{"formula": "Cu2Sb", "sg": "P4/nmm", "case": "(100) surface, ending in Cu2Sb over Cu2Sb", "xc": "r2SCAN", "Δz of surface Cu (positive away from the slab center) [Å]": -0.22, "Δz of surface Sb (positive away from the slab center) [Å]": 0.10}